DFT results

Pd7Ga [Fm-3m, #225] / PBEsol / average DOS within approximately ±0.2 eV of the Fermi level 1.341 states/eV per atom / modulus of rigidity (Hill average) 55.68 GPa / Hill-averaged Young's modulus 152.7 GPa / elastic constant C11 241.4 GPa / elastic constant C12 176.2 GPa / elastic constant C44 79.67 GPa
LaRhNiP2 [I-4m2, #119] / HSE06 / average DOS within approximately ±0.2 eV of the Fermi level 0.455 states/eV per atom / modulus of rigidity (Hill average) 69.58 GPa / Hill-averaged Young's modulus 180.0 GPa / elastic constant C11 237.4 GPa / elastic constant C12 91.90 GPa / elastic constant C13 105.5 GPa
Ta3RuN4 [P-3m1] / r²SCAN / average DOS within approximately ±0.2 eV of the Fermi level 0.551 states/eV per atom
VMo5 [Cmmm, #65] / HSE06 (remark: doubtful: the k-mesh, or the interpolation on it, may be too coarse) / average DOS within approximately ±0.2 eV of the Fermi level 0.440 states/eV per atom
MnFe2 [Cmcm, #63], (100)-plane biaxial strain: -2.4% / PBEsol / average DOS within approximately ±0.2 eV of the Fermi level 1.074 states/eV per atom / strain energy 23.79 meV/atom / average in-plane normal stress (+ tensile, − compressive) -16.71 GPa
MoCu2 [Fd-3m], on the lattice of MoNi2 / LDA / average DOS within approximately ±0.2 eV of the Fermi level 0.739 states/eV per atom
Ta3Ga [P4/mmm, #123] / GAM / average DOS within approximately ±0.2 eV of the Fermi level 0.564 states/eV per atom
BaRuFeS6 [P-6m2, #187] / LDA / average DOS within approximately ±0.2 eV of the Fermi level 0.369 states/eV per atom
SrCaAu2Ga2 [P-3m1], +1.5% uniaxial strain along [1-100] / HSE06 / average DOS within approximately ±0.2 eV of the Fermi level 0.436 states/eV per atom / strain energy 1.001 meV/atom / uniaxial stress σ (positive in tension) 1.130 GPa
SrAlPt2Sn [I-4m2, #119] / LDA / average DOS within approximately ±0.2 eV of the Fermi level 0.461 states/eV per atom
Ti6PtAl [Pm-3] / optPBE-vdW / average DOS within approximately ±0.2 eV of the Fermi level 1.512 states/eV per atom
Hf2Zn2Sn [Cmmm, #65] / r²SCAN / average DOS within approximately ±0.2 eV of the Fermi level 0.431 states/eV per atom / ħω_p (directional average) 3.687 eV / directionally averaged resistivity–mean free path product 18.09 10⁻¹⁶ Ω m²
AgAuCuSbSe4 [P222], on the lattice of AgAuCuSbTe4 / MGGAC / average DOS within approximately ±0.2 eV of the Fermi level 0.896 states/eV per atom
In4Sn [C2/m, #12], (001)-plane biaxial strain: +1.5% / rev-vdW-DF2 / average DOS within approximately ±0.2 eV of the Fermi level 0.473 states/eV per atom / average in-plane normal stress (+ tensile, − compressive) 1.050 GPa
BaAuInGe2 [I-4m2], on the lattice of BaAuAgGe2 / HSE03 / average DOS within approximately ±0.2 eV of the Fermi level 0.201 states/eV per atom
TaSi2 [Cmcm] / r²SCAN+D3(BJ) / average DOS within approximately ±0.2 eV of the Fermi level 0.366 states/eV per atom
ScPtPdZn [I-4m2, #119] / optB88-vdW / average DOS within approximately ±0.2 eV of the Fermi level 0.400 states/eV per atom / average band velocity magnitude at EF 5.490 10⁵ m/s
BaPt2In [R-3m, #166] / PBEsol / average DOS within approximately ±0.2 eV of the Fermi level 0.410 states/eV per atom / average band velocity magnitude at EF 5.589 10⁵ m/s / modulus of rigidity (Hill average) 27.58 GPa / Hill-averaged Young's modulus 72.15 GPa / elastic constant C11 140.9 GPa / elastic constant C12 68.50 GPa
Ti2Ru3Al [P4/mmm] / HSE06 / average DOS within approximately ±0.2 eV of the Fermi level 0.311 states/eV per atom
Ba3Ca [P4/mmm, #123], keeping the Ba3Sr lattice / WC (remark: doubtful: the average over energy may be far from the value at the Fermi level itself, and can even change the other way) / average DOS within approximately ±0.2 eV of the Fermi level 1.111 states/eV per atom
VRhSb [F-43m, #216], at 2.5 gigapascals / LDA / average DOS within approximately ±0.2 eV of the Fermi level 0.883 states/eV per atom / average band velocity magnitude at EF 1.768 10⁵ m/s / electron spin polarization in an energy window around EF 97.46 % / maximum site-projected spin moment 1.017 Bohr magnetons
HgSnAsSb [I2_12_12_1, #24] / AM05 / average DOS within approximately ±0.2 eV of the Fermi level 0.086 states/eV per atom
Mg4RhNi [P4/mmm, #123] / r²SCAN (remark: doubtful) / average DOS within approximately ±0.2 eV of the Fermi level 0.374 states/eV per atom
Ge2Si2C [R3m], +2.4% biaxial strain in the (0001) plane / SCAN / average DOS within approximately ±0.2 eV of the Fermi level 0.096 states/eV per atom